Computed values

[RPA@r2SCAN] RuAl2 in Fm-3m, no. 225: E_f = -0.30 eV/atom